Compound & Space group & Case & Method & Result \\
\hline
DyTiO3Cl & C2/m & at 600 K & r²SCAN & median velocity of phonons carrying heat along the worst-conducting direction 1.7 km/s; κ-weighted median phonon lifetime for transport along the least conductive direction 5.4 ps \\
La2ZnNiO6 & R-3 & - & r²SCAN+U & electron Fröhlich coupling constant 1.62; electron polaron binding energy E$_p$ 80 meV; electron-polaron mass m$_{pol}$ 1.6 mₑ; averaged LO-phonon energy E$_{LO}$ 48 meV \\